Computed values

- Sc2MgRh3 (P-3m1): r²SCAN reflectance (450 nm) 37 %, reflectance (550 nm) 52 %, reflectance (633 nm) 58 %, reflectance (650 nm) 60 %
- BaMg4Sn8 (I4/mmm): r²SCAN nearest neighbours (Mg–Sn) 3.08 Å, nearest neighbours (Sn–Sn) 3.19 Å, nearest neighbours (Ba–Sn) 3.66 Å
- Rb2ZrSeS2 (Cmcm): r2SCAN with spin–orbit coupling r2SCAN gap with the coupling 1.87 eV
- Zr5TaC6 (C2/m): r²SCAN interband ε2 (3 eV) 12, interband ε2 (5 eV) 11